Task: estimate the hybrid DFT (HSE06) result for the I_Se defect (next to 2 Cu and 3 Sc) in monoclinic CuScSe2 (space group P2/m) (1 of 16 replaced) (remark: doubtful: it includes the strain energy of another functional's geometry).
Answer: substitution energy 1.6 eV

Task: estimate the DFT (r2SCAN) result for a neutral vanadium-on-Ru antisite in tetragonal MoRuTaV (space group P4mm) (supercell size: 32 atoms).
Answer: average outward movement of the atoms coordinating the defect site -0.005 Å and largest displacement of a host atom 0.025 Å

Q: What does DFT (r2SCAN) give for BaNiO2 (space group P3121)?
A: The me* is 0.80 m0.

Q: What does DFT-PBEsol give for the (11-20) surface of CoPd2Ni4 (space group R3m) (3.9 Å film)?
A: The average nearest-neighbor distance is 2.375 Å, the slab thickness between the outermost nuclei is 2.744 Å and the minimum atomic pair distance r_min is 2.206 Å.